First-principles data

1. diamond cubic Si, boron-gold pair (B_Si–Au_Si), charge +1, spin 1/2, about C3v symmetry, nucleus: Si with 4 Si at 2.35 to 2.39 Å, 3.61 Å from the atom with the most spin, mean of 3 alike: HSE06 (remark: sensitive to the k-mesh) net unpaired spin inside the atomic Voronoi polyhedron 0.046 electrons, local s-channel spin population (PAW-sphere projection) 0.004 electrons, net p-electron spin within the atom's projector augmented-wave sphere 0.019 electrons, N_d↑ − N_d↓ in the atom's PAW sphere 0.001 electrons
2. 4H-SiC, iron in an interstitial position, 4H polytype, charge 0, spin 1, about C3v symmetry, nucleus: Si with 4 C at 1.81 to 1.89 Å, 3.86 Å from the atom with the most spin, mean of 3 alike: PBEsol on HSE06 geometries net unpaired spin inside the atomic Voronoi polyhedron 0.006 electrons